Q: What does DFT-r2SCAN give for Cs2RhCl2F4 in I4/mmm?
A: The θCW is -0.37 K.